Calculated properties

compound & system & method & remark & G(product complex) − G(separated reactants) at 25 °C [kJ mol⁻¹] \\
\hline
aqueous acid attack by H$_{3}$O⁺ on cluster-modeled SiO$_{2}$ (Si(OSiH$_{3}$)F$_{2}$-OSiH$_{3}$) with hydrolytic Si-O bond rupture & 4 further explicit waters, etchant at 1 mol/L, associative path & r2SCAN-D4/SMD//B3LYP-D4 & this method missed its lab check; probably too high, as the hydronium must stay beside the bond & 39.4 \\